| Compound | Symmetry | Method | Worst-axis ρ0λ [×10⁻¹⁶ Ω m²] |
|---|---|---|---|
| hexagonal CaCdPb | P-62m, hexagonal | r²SCAN | 68.4 |